DFT results

At the PBE level, Sc₄AlInN₆ (space group C2/m, #12) (remark: doubtful: it includes the strain energy of another functional's geometry) shows a ΔH_mix relative to Sc₂InN₃ (Immm) and Sc₂AlN₃ (Immm) of 8.847 meV/atom.